Calculated properties

compound; system; functional; remark; net number of Ir atoms deposited per unit area per cycle at 100 °C [atoms/nm²]
thermal ALD of Ir on Ir(211) from Ir(CH2CHCH2)3, then O2; doses: 10 Pa for 2 s then 100 Pa for 10 s, with 5 s purges; a mean-field microkinetic model on rev-vdW-DF2 (worse than guessing on published processes); "this model missed its lab check; every site acts as a step edge in the model; the precursor already loosens a ligand as it lands; the model has no sink for the precursor's carbon, so any that stays limits growth; no growth of Ir, with solid C favoured; that may be false, as this functional puts deposition too far uphill; not yet steady; may be a numerical spike; a gap in growth may be false, as a full layer can jam in the model"; -0.016